First-principles data

According to r2SCAN with HSE06 band edges, the point defect Fe$_{Nb}$ in fergusonite yttrium orthoniobate (C2/c) (in the growth that favours it most) has a formation energy ΔE$_{f}$ with the Fermi level at the center of the bandgap of 0.84 eV. According to r2SCAN with HSE06 band edges, the point defect Cl$_{O}$ in Nb$_{2}$Mg$_{3}$O$_{8}$ (Cmce) (site 8f at 0 0.0 0.24, in the growth that favours it most) (remark: further charges may be stable) has a formation energy ΔE$_{f}$ with the Fermi level at the center of the bandgap of -0.25 eV. At the r2SCAN with HSE06 band edges level, the point defect Bi$_{i}$ in Aurivillius-phase W$_{2}$Bi$_{2}$O$_{9}$ (Pbcn) (in the growth that favours it most) shows a formation energy ΔE$_{f}$ with the Fermi level at the center of the bandgap of -0.96 eV. At the r2SCAN+rVV10 with HSE06 band edges level, the point defect Mn$_{Cd}$ in CdKSb (P4/nmm) (in the growth that favours it most) shows a formation energy ΔE$_{f}$ with the Fermi level at the center of the bandgap of 0.16 eV. At the r2SCAN with HSE06 band edges level, the point defect Cl$_{O}$ in BaTiO$_{3}$ (barium metatitanate) (C222$_{1}$) (site 4b at 0 0.52 0.25, in the growth that favours it most) (remark: further charges may be stable) shows a formation energy ΔE$_{f}$ with the Fermi level at the center of the bandgap of 0.04 eV. At the r2SCAN with HSE06 band edges level, the point defect Cr$_{Hf}$ in Hf$_{3}$GeO$_{8}$ (P$\bar{4}$3m) (in the growth that favours it most) shows a formation energy ΔE$_{f}$ with the Fermi level at the center of the bandgap of 1.01 eV. According to r2SCAN with HSE06 band edges, the point defect O$_{N}$ in Mo$_{2}$Sr$_{5}$N$_{7}$ (P$\bar{1}$) (site 2i at 0.47 0.35 0.42, in the growth that favours it most) (remark: further charges may be stable) has a formation energy ΔE$_{f}$ with the Fermi level at the center of the bandgap of 0.69 eV. According to r2SCAN with HSE06 band edges, the point defect Pr$_{Ba}$ in cubic double perovskite barium magnesium tungstate (in the growth that favours it most) (remark: further charges may be stable) has a formation energy ΔE$_{f}$ with the Fermi level at the center of the bandgap of -0.91 eV. At the r2SCAN+rVV10 with HSE06 band edges level, the point defect F$_{i}$ in Nb$_{2}$OF$_{8}$ (P2/c) (in the growth that favours it most) shows a formation energy ΔE$_{f}$ with the Fermi level at the center of the bandgap of 1.52 eV. At the r2SCAN with HSE06 band edges level, Ti on Sb's site in ScTiSbO6 (P-31c) (in the growth that favours it most) shows a formation energy ΔE$_{f}$ with the Fermi level at the center of the bandgap of 0.01 eV. According to r2SCAN with HSE06 band edges, the point defect Gd$_{Sr}$ in Sr$_{2}$SnO$_{4}$ (distrontium stannate) (Cmce) (in the growth that favours it most) has a formation energy ΔE$_{f}$ with the Fermi level at the center of the bandgap of -0.16 eV. At the r2SCAN with HSE06 band edges level, the point defect F$_{O}$ in InNbO$_{4}$ (indium orthoniobate) (C2/m) (site 4i at 0.13 0 0.99, in the growth that favours it most) (remark: further charges may be stable) shows a formation energy ΔE$_{f}$ with the Fermi level at the center of the bandgap of -0.56 eV. At the r2SCAN with HSE06 band edges level, the point defect F$_{S}$ in La$_{3}$ONS$_{2}$ (C2/m) (site 4i at 0.37 0 0.52, in the growth that favours it most) (remark: further charges may be stable) shows a formation energy ΔE$_{f}$ with the Fermi level at the center of the bandgap of -0.28 eV. According to r2SCAN with HSE06 band edges, the point defect Hf$_{Si}$ in HfNa$_{2}$Si$_{2}$O$_{7}$ (P$\bar{1}$) (site 2i at 0.19 0.56 0.66, in the growth that favours it most) has a formation energy ΔE$_{f}$ with the Fermi level at the center of the bandgap of 1.90 eV. At the r2SCAN+rVV10 with HSE06 band edges level, the point defect Cd$_{i}$ in ZnCdSe$_{2}$ (R3m) (in the growth that favours it most) (remark: further charges may be stable) shows a formation energy ΔE$_{f}$ with the Fermi level at the center of the bandgap of 0.73 eV. At the r2SCAN with HSE06 band edges level, Hf on Mg's site in MgHf2O5 (Cmcm) (in the growth that favours it most) shows a formation energy ΔE$_{f}$ with the Fermi level at the center of the bandgap of -2.28 eV.